Relaxed structures from a DFT study of a Si dangling bond (backed by three C) near the interface of SiO2 on the polar faces of 4H-SiC

They can include metastable forms and reference structures, such as a clean host or a free molecule. Learned potentials proposed many of the starting structures, and made any amorphous part.

A reaction's end (C91FH7O63Si120, charge +1, net moment 1 μB), relaxed in HSE06:
282
Lattice="11.0972 0 0 -0.4268 11.089 0 -0.8096 0.6209 25.9901" pbc="T T T"
C 4.069 4.635 0.506
C 3.179 7.627 0.635
C 7.976 1.048 0.748
C 4.948 1.635 0.662
C 0.982 5.302 0.736
C 6.167 6.864 0.713
C 8.283 9.034 0.713
C 10.863 0.117 0.782
C 1.899 2.383 0.777
C 10.026 3.053 0.806
C 7.046 3.892 0.792
C 9.197 6.07 0.819
C 0.194 8.292 0.82
C 5.319 9.819 0.796
C 2.331 10.563 0.776
Si 3.641 2.9 1.241
Si 2.765 5.854 1.177
Si 5.747 5.13 1.298
Si 4.888 8.087 1.339
Si 7.047 10.329 1.285
Si 1.472 0.664 1.393
Si 6.61 2.178 1.363
Si 0.619 3.581 1.398
Si 8.75 4.322 1.403
Si -0.213 6.587 1.448
Si 7.865 7.324 1.356
Si 1.908 8.821 1.353
Si 9.992 9.502 1.386
Si 4.048 11.045 1.372
Si 9.646 1.367 1.512
C 2.768 5.846 3.135
C 3.637 2.902 3.172
C 5.744 5.114 3.204
C 7.892 7.322 3.244
C 4.895 8.074 3.227
C 1.922 8.807 3.243
C 7.05 10.316 3.207
C 1.484 0.671 3.273
C 9.617 1.392 3.348
C 6.611 2.155 3.251
C 0.634 3.612 3.277
C 8.751 4.361 3.277
C -0.206 6.574 3.303
C 10.014 9.524 3.271
C 4.053 11.039 3.253
Si 5.328 3.391 3.848
Si 2.357 4.128 3.824
Si 4.467 6.342 3.827
Si 6.61 8.574 3.841
Si 6.189 0.434 3.87
Si 3.201 1.181 3.858
Si 0.226 1.899 3.928
Si 8.315 2.638 3.9
Si 10.461 4.848 3.9
Si 7.454 5.598 3.86
Si 1.514 7.074 3.854
Si 9.597 7.807 3.894
Si 3.624 9.309 3.867
Si 0.634 10.028 3.882
Si 8.742 10.755 3.908
C 2.36 4.128 5.74
C 4.478 6.344 5.737
C 6.614 8.569 5.747
C 6.192 0.425 5.768
C 3.203 1.175 5.762
C 0.219 1.901 5.805
C 8.318 2.64 5.785
C 5.334 3.385 5.752
C 10.461 4.854 5.783
C 7.464 5.6 5.758
C 1.512 7.076 5.755
C 9.604 7.812 5.781
C 3.629 9.306 5.763
C 0.639 10.032 5.779
C 8.744 10.763 5.792
Si 1.5 0.67 6.398
Si 9.599 1.405 6.395
Si 6.609 2.148 6.388
Si 3.633 2.896 6.377
Si 0.656 3.632 6.384
Si 8.748 4.368 6.383
Si 5.755 5.112 6.369
Si 2.784 5.847 6.374
Si -0.2 6.583 6.375
Si 7.888 7.33 6.371
Si 4.908 8.07 6.367
Si 1.929 8.802 6.381
Si 10.029 9.538 6.399
Si 7.037 10.283 6.399
Si 4.057 11.03 6.384
C 1.498 0.672 8.291
C 9.599 1.407 8.275
C 6.61 2.144 8.281
C 3.636 2.889 8.274
C 0.659 3.632 8.271
C 8.758 4.368 8.27
C 5.761 5.112 8.264
C 2.785 5.848 8.275
C -0.195 6.59 8.263
C 7.891 7.333 8.259
C 4.914 8.07 8.267
C 1.932 8.804 8.277
C 10.03 9.546 8.29
C 7.04 10.286 8.295
C 4.058 11.026 8.283
Si 7.898 0.924 8.923
Si 4.906 1.658 8.924
Si 1.935 2.401 8.903
Si 10.05 3.122 8.878
Si 7.041 3.87 8.876
Si 4.06 4.609 8.896
Si 1.079 5.352 8.893
Si 9.184 6.11 8.856
Si 6.19 6.838 8.892
Si 3.216 7.574 8.897
Si 0.221 8.316 8.886
Si 8.318 9.049 8.91
Si 5.334 9.793 8.915
Si 2.355 10.531 8.901
Si -0.647 11.278 8.91
C 9.193 6.117 10.735
C 7.9 0.929 10.834
C 4.902 1.656 10.841
C 1.938 2.402 10.799
C 10.067 3.115 10.76
C 7.055 3.867 10.755
C 4.066 4.602 10.801
C 1.086 5.351 10.807
C 6.191 6.838 10.791
C 3.222 7.578 10.813
C 0.223 8.321 10.781
C 8.316 9.044 10.813
C 5.334 9.795 10.82
C 2.352 10.536 10.8
C -0.656 11.287 10.809
Si 8.791 4.37 11.27
Si 1.487 0.683 11.397
Si 6.616 2.163 11.444
Si 0.656 3.611 11.421
Si 5.789 5.099 11.377
Si 2.808 5.842 11.392
Si -0.208 6.593 11.35
Si 7.9 7.302 11.418
Si 1.928 8.817 11.377
Si 10.028 9.556 11.397
Si 7.043 10.287 11.443
Si 9.597 1.435 11.479
Si 3.625 2.891 11.469
Si 4.934 8.077 11.454
Si 4.05 11.011 11.462
C 8.859 4.386 13.065
C 5.799 5.082 13.231
C 1.484 0.679 13.252
C 6.595 2.172 13.346
C 0.659 3.611 13.337
C 2.836 5.856 13.348
C -0.186 6.591 13.3
C 7.916 7.255 13.325
C 1.917 8.817 13.314
C 10.03 9.559 13.267
C 7.038 10.29 13.332
C 3.604 2.905 13.409
C 4.947 8.079 13.392
C 4.034 10.992 13.379
C 9.577 1.468 13.475
Si 1.527 7.084 13.605
Si 10.469 4.845 13.821
Si 3.172 1.148 13.948
Si 8.266 2.845 13.945
Si 7.55 5.426 13.869
Si 4.608 6.327 13.904
Si 9.614 7.829 13.869
Si 0.616 10.066 13.886
Si 6.175 0.437 13.951
Si 0.24 1.883 13.99
Si 5.33 3.419 13.956
Si 2.312 4.156 14.003
Si 6.689 8.543 13.971
Si 3.612 9.255 14.029
Si 8.741 10.78 13.95
C 7.853 4.159 15.275
F 10.413 4.905 15.417
O 4.861 6.228 15.52
O 9.569 7.952 15.492
O 0.68 10.226 15.52
O 6.056 0.469 15.558
O 2.962 1.03 15.574
O 0.456 1.68 15.642
O 5.277 3.644 15.591
O 2.075 4.419 15.605
O 7.007 8.566 15.596
O 3.35 9.04 15.638
O 8.754 10.504 15.573
Si 8.497 9 16.148
Si 1.541 0.557 16.219
H 7.927 4.21 16.351
Si 5.135 4.973 16.52
O 2.26 6.831 16.698
Si 2.322 5.218 17
Si 2.995 8.267 17.038
Si 6.169 0.722 17.139
H 10.392 1.829 17.112
O 7.408 1.726 17.353
O 3.818 4.822 17.435
O 4.835 1.441 17.717
O 6.242 5.257 17.651
O 8.724 8.933 17.713
O 4.412 8.111 17.793
O 5.959 10.343 17.795
O 1.216 11.478 17.813
O 9.983 1.531 17.931
O 1.992 9.06 18.022
O 1.445 4.713 18.258
Si 8.576 2.132 18.395
O 8.671 3.756 18.51
Si 5.481 9.021 18.605
O 8.881 6.466 18.714
Si 8.322 7.969 18.946
Si 1.416 10.284 18.927
O 6.705 8.045 18.998
Si 4.469 2.218 19.096
O 2.92 2.673 19.133
Si 5.829 5.022 19.249
O 5.412 3.472 19.371
Si 8.646 5.053 19.487
Si 1.84 3.787 19.561
O -0.004 9.986 19.618
H 4.8 5.933 19.733
O 8.158 1.428 19.785
O 4.794 9.551 19.949
O 0.492 3.073 20.097
O 7.171 5.189 20.135
O 2.443 10.599 20.155
O 4.821 1.171 20.261
O 8.965 8.584 20.278
O 9.736 4.853 20.651
Si 3.996 10.753 20.654
O 2.422 4.687 20.803
Si 10.044 9.661 20.81
Si 8.671 1.153 21.286
Si -0.522 3.606 21.257
O 9.23 10.958 21.322
O 9.564 2.443 21.709
O 1.064 6.697 21.751
O -0.253 8.99 22.046
Si 1.668 5.242 22.138
O 7.341 0.945 22.205
O 4.516 10.68 22.187
O 0.432 4.205 22.439
Si 0.206 7.627 22.757
Si 5.617 11.517 23.053
O 9.992 6.78 23.224
O 2.558 5.47 23.472
O 5.217 1.547 23.842
O 1.165 7.926 24.033
O 8.846 4.461 24.132
O 4.149 3.697 24.246
O 9.766 2.033 24.336
O 5.083 5.998 24.32
O 3.947 8.192 24.286
O 6.693 8.241 24.308
O 6.165 10.635 24.278
O 2.629 1.594 24.393
O 2.394 10.126 24.353
O 8.716 10.384 24.36
O 0.008 11.247 24.358
Si 9.608 5.874 24.496
Si 3.69 5.171 24.599
Si 4.089 2.202 24.765
Si 5.328 7.516 24.834
Si 2.451 8.569 24.773
Si 7.32 9.676 24.844
Si 1.508 11.328 24.923
Si 9.641 11.632 24.907
Si 8.808 3.121 25.071
O -0.08 5.668 25.316
O 7.458 2.142 25.362
O 8.574 6.764 25.379
H 1.007 3.013 25.673
H 6.268 4.5 25.688
H -0.635 8.867 25.715
H 4.483 10.453 25.693
